DFT results

CrFe₂AuN (P4/mmm, tetragonal) was studied in mBEEF (remark: doubtful), where its heat of formation equals -0.14 eV per atom.

Within MS-B86bl, AuIn₈ (I4/mmm, tetragonal) (remark: doubtful: it includes the strain energy of another functional's geometry) is found to have a heat of formation of -0.01 eV per atom.

Mg₄PdCu₂ (R3̄m, rhombohedral) was studied in HSE06 hybrid DFT, where its heat of formation equals -0.28 eV per atom.

Cs2InF5 (P4/mmm) was studied in r2SCAN meta-GGA, where its heat of formation equals -2.97 eV per atom.

Within HSE06+D3(BJ), C₆H₉InF₃NO (P2₁/c, monoclinic) is found to have a heat of formation of -0.66 eV per atom.

Cs₂LuInI₆ (P4/mmm, tetragonal) was studied in DFT-LDA (remark: doubtful: it includes the strain energy of another functional's geometry), where its heat of formation equals -1.45 eV per atom.

Sc₃Ru₂Pt (P4/mmm, tetragonal) was studied in r2SCAN meta-GGA, where its heat of formation equals -0.90 eV per atom.

Within DFT (PBEsol), VBBiO (P4/nmm, tetragonal) is found to have a heat of formation of -0.16 eV per atom.

Within DFT-LDA, AgPAsN (P1) (remark: doubtful: it includes the strain energy of another functional's geometry) is found to have a heat of formation of 0.04 eV per atom.

La₆Co₂Pd (P3̄1c, trigonal) was studied in BEEF-vdW, where its heat of formation equals -0.20 eV per atom.

Within DFT-LDA, W₃GaC₂ (P6₃/mmc, hexagonal) (remark: doubtful: it includes the strain energy of another functional's geometry) is found to have a heat of formation of 0.09 eV per atom.

Ti₃SnC (Pm3̄m, cubic) was studied in rSCAN (remark: doubtful: it includes the strain energy of another functional's geometry), where its heat of formation equals -0.67 eV per atom.

Within SevenNet-l3i5 (machine-learned potential), Cu₄In₃Sn₂Sb (P3m1, trigonal) is found to have a heat of formation of 0.01 eV per atom.

Within PET-MAD-S 1.6 (machine-learned potential), La₈Pd₂Ag (C2/m, monoclinic) is found to have a heat of formation of -0.33 eV per atom.

Within SevenNet-0 (machine-learned potential), Ca₂ScSbO₆ (Fm3̄m, cubic) is found to have a heat of formation of -2.63 eV per atom.

Within DFT (PBEsol), PbMg₂ZnTe₄ (Pmm2, orthorhombic) is found to have a heat of formation of -0.50 eV per atom.